DFT results

Q: What does HSE06 give for SrSn₃S₄ [Cmc2₁]?
A: The calculated band gap is 1.53 eV.

Task: estimate the HSE06 result for double perovskite Sr₂YSbO₆.
Answer: calculated band gap 5.78 eV